Formula & Space group & Case & Functional & Nearest-neighbor distance of Ge in bulk, q = 0 [Å] & q_Löwdin(Ge), bulk, defect charge 0 [e] & V_rel in bulk (charge state 0) [Å3] \\
\hline
Si & Fd-3m, No. 227 & substitutional Ge on the Si site at a perfect 60° dislocation, Burgers vector 1/2⟨110⟩, line along ⟨110⟩, glide plane (111), core structure: glide set, with a 5/7 ring and its core atoms paired along the line, one defect per 15.4 Å of line & DFT-r2SCAN & 2.39 & -0.08 & 2.2 \\